At the r2SCAN level, the (131) surface plane of La2Co3NiB4 in C222 (spin polarization neglected) shows a surface energy per unit area of 1.89 J/m². At the r2SCAN level, HfMo3O6 in P-1 (remark: the magnetic order is undecided) shows a magnetization M of 0.02 Bohr magnetons per atom. According to vdW-DF3-opt2, Pd3Sb2S6 in R-3m (spin polarization neglected) has a ΔE_f of -0.24 eV per atom. According to an optimally tuned hybrid (PBE-based), Sb2Si3S6 in P-1 has a tuned short-range Fock exchange fraction α of 25.7 % and a quadratic spread of the Wannier function used to tune the functional of 2.66 Å². According to r2SCAN, the (321) surface plane of Rh7IrAl8 in Pm-3m has a surface energy per unit area of 2.29 J/m². According to r2SCAN, La2MgAl in Fm-3m has an atomic volume of 29.2 Å3/atom. At the r²SCAN+U level, manganese ferrite (MnFe2O4) in P3m1 shows a theoretical density of 4.68 g cm⁻³ and an energy relative to competing phases of 101 meV/atom. Experimentally, MnFe2O4 (jacobsite, Fd-3m) has a density of 5.1 g/cm³. According to r2SCAN, AlHfBO5 in C2/m has a ΔE_f of -3.21 eV per atom.